DFT results

normal near-interfacial Si-Si bond in a nitrided-SiO2-on-Si structure ((001) orientation), 1.2 Å into Si from interface 1, site bonded to 1 N and 3 Si
functional: hybrid DFT (HSE06)
remark: one site in one model
shortest distance across the site, Si-Si (charge state 0): 2.51 Å